First-principles data

At the DFT-PBEsol level, W2CuNi in Pmm2, No. 25 (remark: doubtful: differences from other cells or methods may come from unequal k-meshes, smearings or other settings; without LO-TO splitting) shows an ω_max(Γ) of 247 1/cm.
According to DFT-PBEsol, Pb2CdS3 in Immm, No. 71 ((001) plane strained biaxially by +3%) (remark: without LO-TO splitting) has an ω_max(Γ) of 230 1/cm.
At the DFT-PBEsol level, BaPdZn2Ga in Imm2, No. 44 (at p = 2 GPa) (remark: without LO-TO splitting) shows an ω_max(Γ) of 201 1/cm.
At the PBEsol+D3 level, ZnAlAsSe in R3m, No. 160 (remark: without LO-TO splitting) shows an ω_max(Γ) of 376 1/cm.
At the MACE-MPA-0 (machine-learned potential) level, MnCo5Pd2 in I4/mmm (remark: without LO-TO splitting) shows an ω_max(Γ) of 227 1/cm.
According to DFT-r2SCAN, MgAuF4 in P2_1/c, No. 14 (remark: without LO-TO splitting) has an ω_max(Γ) of 491 1/cm.
At the SG4 level, Ti2W3 in R-3m, No. 166 ((0001) plane strained biaxially by +3%) (remark: without LO-TO splitting) shows an ω_max(Γ) of 268 1/cm.
At the DFT-r2SCAN level, Na2BiInTe4 in P2/m (remark: without LO-TO splitting) shows an ω_max(Γ) of 156 1/cm.